DFT results

We ran r2SCAN+rVV10 on orthorhombic Ba2InGeTe5 (Cmc2_1) and found that its volume is 35.1 Å³/atom.
We ran r²SCAN on orthorhombic CaAgAuZn2 (Imm2) and found that its volume is 19.9 Å³/atom.
When tetragonal Ca2Pt3CuAs4 (P-4m2) is calculated with r²SCAN, the volume is 18.9 Å³/atom.
When tetragonal Mg2NbIn4 (I4/mmm) is calculated with r²SCAN, the volume is 22.7 Å³/atom.